First-principles data

Formula & Symmetry & System & Functional & Remark & Surface energy [J/m2] \\
\hline
Al1 Mg1(001) slab & P2/m & 7.6 Å film & PBEsol & - & 0.67 \\
C1 Mg1 Pb1 Se1(11$\bar{2}$0) slab & R3m & 5.9 Å film & PET-OMat-S (machine-learned potential) & doubtful: the cells may differ in a second way, such as a distortion that only some of them made, so their differences needn't come from the stated change & -0.63 \\